| compound | space group | case | functional | remark | electron band mass [mₑ] | experiment |
|---|---|---|---|---|---|---|
| orthorhombic Ba₃SrO₄ | Amm2 | - | PBEsol | - | 0.44 | - |
| trigonal NaMgCuF₆ | P312 | - | mBEEF | doubtful | 6.58 | - |
| monoclinic Ca₂MgHg₃O₆ | C2/m | - | PBEsol | doubtful | 0.54 | - |
| Sc2AgAuSn2S8 | Imm2 | - | SOGGA11 | doubtful: the gap is so narrow that the bands may be inverted | 0.19 | - |
| orthorhombic YBi₃O₄Se₂ | Amm2 | - | LDA | - | 0.35 | - |
| rhombohedral Li₄SrAs₂ | R3̄m | - | PBEsol | - | 0.38 | - |
| orthorhombic mercury selenide | Pnma | - | HSE06+D3(BJ) | - | 0.27 | HgSe (F-43m): electron mass = 0.03 m_e (density-of-states) |
| trigonal TiP₂O₆F₂ | P3̄ | - | r2SCAN | doubtful | 1.97 | - |
| Bi2SSeI2 | Pm | sheet, 3 layers | rVV10 | - | 0.21 | - |
| scheelite YLF | - | - | LDA | - | 0.61 | - |
| monoclinic Cs₂PbCd₂Se₄ | C2/m | - | r2SCAN | - | 0.43 | - |
| monoclinic Sr₆SeTe₅ | C2/m | - | EV93 | doubtful | 0.40 | - |